Computed values

At the LAK on r2SCAN geometries level, a Zn atom (bonded to 4 O; 3.40 Å from the defect) at an O vacancy holding one H (charge -1; as H on metal; the missing O was bonded to 3 In; nearest metals In at 2.1 Å, In at 2.6 Å, In at 2.6 Å, Ga at 2.6 Å and Ga at 3.1 Å) in amorphous indium gallium zinc oxide with an atomic ratio of In:Ga:Zn = 2:1:3 (remark: such values missed their lab check; a learned potential made the glass; the structure isn't a minimum in HSE06; it may ionize in a larger cell; metals trap two of the electrons, and in HSE06 such forms are almost never as stable as charge +1) shows a quadrupole coupling C_Q of ⁶⁷Zn of -26.3 MHz. At the HSE06 on r2SCAN geometries level, a Zn atom (bonded to 3 O and 1 H; to 4 O without the defect; 1.86 Å from the defect) at an O vacancy holding two H (charge +2; as one H on metal and a hydroxyl; the missing O was bonded to 1 Ga and 3 Zn; nearest metals Ga at 1.8 Å, Zn at 1.9 Å, Zn at 2.5 Å, Ga at 3.2 Å and Zn at 3.2 Å) in amorphous gallium zinc oxide with an atomic Ga:Zn ratio of 1:5 (remark: such values missed their lab check; a learned potential made the glass) shows a quadrupole coupling C_Q of ⁶⁷Zn of -37.2 MHz. At the HSE06 on r2SCAN geometries level, a Zn atom (bonded to 4 O; 2.89 Å from the defect) at interstitial H (charge +1; as a hydroxyl; nearest metals Zn at 2.3 Å, Zn at 2.4 Å, Zn at 2.8 Å, Zn at 2.9 Å and In at 2.9 Å) in amorphous indium gallium zinc oxide with an atomic ratio of In:Ga:Zn = 1:3:6 (remark: such values missed their lab check; a learned potential made the glass) shows a quadrupole coupling C_Q of ⁶⁷Zn of -21.2 MHz. At the LAK on r2SCAN geometries level, a Zn atom (bonded to 4 O; 2.72 Å from the defect) at an O vacancy holding two H (charge 0; as two H on metals; the missing O was bonded to 2 In and 2 Zn; nearest metals Zn at 1.9 Å, In at 2.2 Å, In at 2.5 Å, Zn at 2.7 Å and Zn at 3.6 Å) in amorphous indium zinc oxide with an atomic In:Zn ratio of 1:5 (remark: such values missed their lab check; a learned potential made the glass) shows a quadrupole coupling C_Q of ⁶⁷Zn of -20.0 MHz. According to LAK on r2SCAN geometries, a Zn atom (bonded to 4 O; 3.05 Å from the defect) at interstitial H (charge +1; as a hydroxyl; nearest metals Zn at 2.4 Å, Zn at 2.4 Å, Zn at 2.6 Å, Zn at 2.6 Å and In at 2.6 Å) in amorphous indium zinc oxide with an atomic In:Zn ratio of 1:3 (remark: such values missed their lab check; a learned potential made the glass; the sign means little, as η is near 1) has a quadrupole coupling C_Q of ⁶⁷Zn of 12.6 MHz. At the LAK on r2SCAN geometries level, a Zn atom (bonded to 4 O; 3.78 Å from the defect) at an O vacancy holding one H (charge +1; as H on metal; the missing O was bonded to 1 Ga and 3 Zn; nearest metals Ga at 1.8 Å, Zn at 2.0 Å, Zn at 2.3 Å, Zn at 3.1 Å and Ga at 3.4 Å) in amorphous gallium zinc oxide with an atomic Ga:Zn ratio of 1:2 (remark: such values missed their lab check; a learned potential made the glass; includes a lasting rearrangement of the glass) shows a quadrupole coupling C_Q of ⁶⁷Zn of -15.0 MHz. According to LAK on r2SCAN geometries, a Zn atom (bonded to 4 O; 2.45 Å from the defect) at interstitial H (charge -1; as a hydroxyl; nearest metals Zn at 2.5 Å, Zn at 2.6 Å, Zn at 3.0 Å, Ga at 3.0 Å and Zn at 3.2 Å) in amorphous gallium zinc oxide with an atomic Ga:Zn ratio of 1:1 (remark: such values missed their lab check; a learned potential made the glass; metals trap two of the electrons) has a quadrupole coupling C_Q of ⁶⁷Zn of -23.6 MHz. According to LAK on r2SCAN geometries, a Zn atom (bonded to 4 O; 3.89 Å from the defect) at interstitial H (charge -1; as H on metal; nearest metals Zn at 1.8 Å, In at 1.9 Å, In at 2.3 Å, Zn at 2.8 Å and Zn at 3.2 Å) in amorphous indium zinc oxide with an atomic In:Zn ratio of 1:2 (remark: such values missed their lab check; a learned potential made the glass; usually not the lowest form at this charge; includes a lasting rearrangement of the glass) has a quadrupole coupling C_Q of ⁶⁷Zn of 28.4 MHz. At the r2SCAN with semicore states level, a Zn atom (bonded to 4 O at 1.89 to 2.02 Å) in amorphous gallium zinc oxide with an atomic Ga:Zn ratio of 2:1 (no defects, quench #3) (remark: such values missed their lab check; a learned potential made the glass) shows a quadrupole coupling C_Q of ⁶⁷Zn of 18.7 MHz. According to HSE06 on r2SCAN geometries, a Zn atom (bonded to 4 O; 3.70 Å from the defect) at an O vacancy (charge +2; the missing O was bonded to 1 In and 2 Ga; nearest metals Ga at 1.8 Å, In at 2.4 Å, Ga at 2.7 Å, Ga at 3.2 Å and In at 3.6 Å) in amorphous indium gallium zinc oxide with an atomic ratio of In:Ga:Zn = 1:1:2 (remark: such values missed their lab check; a learned potential made the glass) has a quadrupole coupling C_Q of ⁶⁷Zn of -11.4 MHz.